polar orthorhombic (Pca21) Hf0.5Zr0.5O2 with Ti on 12.5% of the cation sites, at zero stress, single quasirandom Hf14Zr14Ti4O64 supercell without domain walls, tensor axes: 1 long axis, 3 along P (P = 0 in fluorite)
functional: LDA
remark: not checked against measurements
31 component of the piezoelectric stress tensor e: -2.08 C/m2
32 component of the piezoelectric stress tensor e: -1.91 C/m2
15 component of the piezoelectric stress tensor e: -0.38 C/m2
24 component of the piezoelectric stress tensor e: 0.85 C/m2

Gd-doped polar orthorhombic HfO2 (Pca2₁) with Gd on 6.25% of cation sites and charge-compensating vacancies on 1.56% of O sites, ε_biax = -3%, (001) film, one Hf30Gd2O63 SQS, monodomain, axes: 1 long, 3 along P (P = 0 in fluorite)
functional: r²SCAN
remark: not checked against measurements
31 component of the piezoelectric stress tensor e: -0.62 C/m2
32 component of the piezoelectric stress tensor e: -1.59 C/m2
15 component of the piezoelectric stress tensor e: 0.05 C/m2
24 component of the piezoelectric stress tensor e: 0.81 C/m2

polar orthorhombic Hf0.5Zr0.5O2 whose cation sites are 6.25% Gd and 6.25% Sc, with 3.12% of the O sites vacant to compensate, at zero stress, single quasirandom Hf14Zr14Gd2Sc2O62 supercell without domain walls, tensor axes: 1 long axis, 3 along P (P = 0 in fluorite)
functional: r2SCAN+rVV10
remark: not checked against measurements; the polar phase is strongly distorted
31 component of the piezoelectric stress tensor e: 0.78 C/m2
32 component of the piezoelectric stress tensor e: -0.48 C/m2
15 component of the piezoelectric stress tensor e: 0.33 C/m2
24 component of the piezoelectric stress tensor e: 0.97 C/m2

polar orthorhombic ZrO2 whose cation sites are 6.25% Y and 6.25% Ga, with 3.12% of the O sites vacant to compensate, at zero stress, single quasirandom Zr28Y2Ga2O62 supercell without domain walls, tensor axes: 1 long axis, 3 along P (P = 0 in fluorite)
functional: r²SCAN
remark: not checked against measurements; the polar phase is strongly distorted
31 component of the piezoelectric stress tensor e: -0.12 C/m2
32 component of the piezoelectric stress tensor e: -1.63 C/m2
15 component of the piezoelectric stress tensor e: -0.03 C/m2
24 component of the piezoelectric stress tensor e: 0.86 C/m2

Ga-doped polar orthorhombic ZrO2 (Pca2₁) with Ga on 6.25% of cation sites and charge-compensating vacancies on 1.56% of O sites, ε_biax = -3%, (001) film, one Zr30Ga2O63 SQS, monodomain, axes: 1 long, 3 along P (P = 0 in fluorite)
functional: LDA
remark: not checked against measurements
31 component of the piezoelectric stress tensor e: 0.73 C/m2
32 component of the piezoelectric stress tensor e: -2.13 C/m2
15 component of the piezoelectric stress tensor e: 0.21 C/m2
24 component of the piezoelectric stress tensor e: 1.24 C/m2

Sr-doped polar orthorhombic Hf0.5Zr0.5O2 (Pca2₁) with Sr on 6.25% of cation sites and charge-compensating vacancies on 3.12% of O sites, ε_biax = -2%, (001) film, one Hf15Zr15Sr2O62 SQS, monodomain, axes: 1 long, 3 along P (P = 0 in fluorite)
functional: r2SCAN+rVV10
remark: not checked against measurements
31 component of the piezoelectric stress tensor e: -0.65 C/m2
32 component of the piezoelectric stress tensor e: -2.04 C/m2
15 component of the piezoelectric stress tensor e: -0.04 C/m2
24 component of the piezoelectric stress tensor e: 0.61 C/m2

polar orthorhombic (Pca21) ZrO2 with Y on 12.5% of the cation sites and compensating vacancies on 3.12% of the O sites, with the dopants filling adjacent cation planes in turn, normal to the polar phase's b axis, stress-free, Zr28Y4O62 cell, single domain, axis 1 the long one and 3 along the polarization as counted from fluorite
functional: r²SCAN
remark: not checked against measurements; the polar phase is strongly distorted
31 component of the piezoelectric stress tensor e: -0.71 C/m2
32 component of the piezoelectric stress tensor e: -1.13 C/m2
15 component of the piezoelectric stress tensor e: 0.00 C/m2
24 component of the piezoelectric stress tensor e: 0.81 C/m2

polar orthorhombic (Pca21) Hf0.5Zr0.5O2 with Sc on 12.5% of the cation sites and compensating vacancies on 3.12% of the O sites, (111) film at +2% biaxial strain, one quasi-random Hf14Zr14Sc4O62 cell, single domain, axis 1 the long one and 3 along the polarization as counted from fluorite
functional: r2SCAN+rVV10
remark: not checked against measurements; the polar phase is strongly distorted
31 component of the piezoelectric stress tensor e: -0.26 C/m2
32 component of the piezoelectric stress tensor e: -2.06 C/m2
15 component of the piezoelectric stress tensor e: -0.10 C/m2
24 component of the piezoelectric stress tensor e: 0.54 C/m2